Calculated properties

When a Hf atom (bonded to 6 O at 1.96 to 2.16 Å; 5.5 Å from the defect's centre; 1.4 Å into the amorphous HfO2 from the SiO2/HfO2 interface nearest the channel's lower face) at interstitial H (charge +1; 1.5 Å into the amorphous SiO2 from the Si/SiO2 interface at the channel's lower face) in a stack of film of HfO2 on SiO2-covered Si(110) is calculated with r2SCAN ΔSCF on HSE06 geometries (remark: atoms' shifts narrowly missed their lab check; one small model of the interface; a final state kept from drawing electrons into an empty level; the frozen core made Hf's shifts 21% too large in test molecules), the core-level Hf 4f binding-energy shift (relative to the mean line inside the amorphous HfO2 without the defect) is 0.17 eV.
We ran r2SCAN ΔSCF on HSE06 geometries on a Hf atom (bonded to 6 O at 1.92 to 2.35 Å; 3.4 Å from the defect's centre; 1.2 Å into the monoclinic HfO2 from the interface) at an O vacancy (charge 0; 3.4 Å into the monoclinic HfO2 from the interface) in a stack of monoclinic-phase (001) HfO2 on top of a-SiO2 (remark: atoms' shifts narrowly missed their lab check; one small model of the interface; the frozen core made Hf's shifts 21% too large in test molecules) and found that its core-level Hf 4f binding-energy shift (relative to the mean line inside the monoclinic HfO2 without the defect) is -0.30 eV.
When a Hf atom (bonded to 5 O at 1.93 to 2.36 Å and 1 S at 2.94 Å; 2.1 Å from the defect's centre; 1.4 Å into the amorphous HfO2 from the interface) at an O dangling bond (backed by two Hf) (charge 0; spin moment 1 μB; 1.2 Å into the amorphous HfO2 from the interface) in a stack of a-HfO2/ML-MoS2 is calculated with HSE06 ΔSCF on HSE06+D3(BJ) geometries (remark: atoms' shifts narrowly missed their lab check; one small model of the interface; the mean of any spin-split line; the frozen core made Hf's shifts 21% too large in test molecules), the core-level Hf 4f binding-energy shift (relative to the same atom without the defect) is -0.05 eV.
We ran PBEsol ΔSCF on HSE06 geometries on a Hf atom (bonded to 6 O at 1.94 to 2.45 Å and 1 S at 2.74 Å; bonded to the added S; 3.4 Å into the amorphous HfO2 from the interface) at an O vacancy with added S (charge +2; 2.6 Å into the amorphous HfO2 from the interface) in a stack of amorphous In2O3 with an amorphous HfO2 overlayer (remark: atoms' shifts narrowly missed their lab check; one small model of the interface; includes a wider rearrangement of the stack; the frozen core made Hf's shifts 21% too large in test molecules) and found that its core-level Hf 4f binding-energy shift (relative to the mean line inside the amorphous HfO2 without the defect) is -0.34 eV, its initial-state part of the Hf 4f shift (relative to the mean line inside the amorphous HfO2 without the defect) is -0.22 eV and its final-state (screening) part of the Hf 4f shift (relative to the mean line inside the amorphous HfO2 without the defect) is -0.12 eV.
When a Hf atom (bonded to 5 O at 2.10 to 2.23 Å, 1 F at 2.17 Å and 1 W at 3.74 Å; bonded to the added F; 2.6 Å into the orthorhombic Hf0.5Zr0.5O2 from the electrode's outer plane that the polarization points towards) at F on O's site (2.1 Å into the orthorhombic Hf0.5Zr0.5O2 from the electrode's outer plane that the polarization points towards) in a stack of slab of orthorhombic Hf0.5Zr0.5O2 between the (001) faces of two tungsten electrodes is calculated with PBEsol ΔSCF on r2SCAN geometries (remark: atoms' shifts narrowly missed their lab check; one small model of the interface; without the defect, a final state screened by an electron from the metal, up to 1 eV under the poorly screened one; a final state screened by an electron from the metal, up to 1 eV under the poorly screened one; the frozen core made Hf's shifts 21% too large in test molecules), the core-level Hf 4f binding-energy shift (relative to the same atom without the defect) is 0.13 eV, the initial-state part of the Hf 4f shift (relative to the same atom without the defect) is 0.30 eV and the final-state (screening) part of the Hf 4f shift (relative to the same atom without the defect) is -0.17 eV.
When a Hf atom (bonded to 5 O at 2.03 to 2.12 Å and 2 Pt at 2.95 to 3.15 Å; 4.2 Å from the defect's centre; 2.7 Å into the amorphous HfO2 from the electrode's outer plane) at H on O's site (1.9 Å into the amorphous HfO2 from the electrode's outer plane) in a stack of amorphous HfO2 between Pt(111) electrodes is calculated with PBEsol ΔSCF on r2SCAN geometries (remark: atoms' shifts narrowly missed their lab check; one small model of the interface; the stack has a lower, rebuilt form; includes a wider rearrangement of the stack; atoms move off their sites; the shift's zero is unsure by a few tenths of an eV; the frozen core made Hf's shifts 21% too large in test molecules), the core-level Hf 4f binding-energy shift (relative to the mean line 3 to 5.5 Å from the metal in the amorphous HfO2 without the defect) is -0.33 eV, the initial-state part of the Hf 4f shift (relative to the mean line 3 to 5.5 Å from the metal in the amorphous HfO2 without the defect) is 0.03 eV and the final-state (screening) part of the Hf 4f shift (relative to the mean line 3 to 5.5 Å from the metal in the amorphous HfO2 without the defect) is -0.36 eV.
We ran PBEsol ΔSCF on r2SCAN geometries on the H_i-La_Zr associate in HZO (HfZrO4) (Pc, #7) (polar orthorhombic phase, Hf and Zr in alternate (001) planes, charge -2, atom: Hf with 7 O at 2.01 to 2.26 Å and 1 H at 2.04 Å, 2.0 Å from the defect) (remark: such values missed their lab check, which had only other elements; the frozen core may make Hf's shifts 10 to 20% too large) and found that its core-level Hf 4f binding-energy shift (relative to the perfect crystal) is -0.53 eV.
We ran HSE06 ΔSCF on HSE06+D3(BJ) geometries on a Hf atom (bonded to 6 O at 2.06 to 2.29 Å and 1 Cl at 2.47 Å; bonded to the added Cl; 2.7 Å into the amorphous HfO2 from the interface) at an O dangling bond (backed by two Hf) with Cl in place of the O (charge 0; 0.9 Å into the amorphous HfO2 from the interface) in a stack of a-HfO2/ML-WSe2 (remark: atoms' shifts narrowly missed their lab check; one small model of the interface; the frozen core made Hf's shifts 21% too large in test molecules) and found that its core-level Hf 4f binding-energy shift (relative to the mean line inside the amorphous HfO2 without the defect) is 0.04 eV.
When a Hf atom (bonded to 6 O at 1.95 to 2.29 Å; 2.4 Å from the defect's centre; 3.5 Å into the amorphous HfO2 from the interface) at an O vacancy (charge +2; 5.1 Å into the amorphous HfO2 from the interface) in a stack of amorphous HfO2 on amorphous Al2O3 is calculated with r2SCAN ΔSCF on HSE06 geometries (remark: atoms' shifts narrowly missed their lab check; one small model of the interface; includes a wider rearrangement of the stack; the frozen core made Hf's shifts 21% too large in test molecules), the core-level Hf 4f binding-energy shift (relative to the mean line inside the amorphous HfO2 without the defect) is 0.45 eV.